Simulation summary

LDA gives Sn-doped monoclinic ZrO$_2$ (P21/c) with 6.25% of cation sites substituted (in-plane lattice fixed to the polar phase's (001) plane at -2% biaxial strain, most stable orientation of this phase, one Zr$_{30}$Sn$_2$O$_{64}$ special quasirandom structure) (remark: not checked against measurements) a shortest axis of the pseudocubic unit cell of 4.914 Å, an intermediate pseudocubic lattice parameter of 5.112 Å and a longest edge of the pseudocubic cell of 5.323 Å.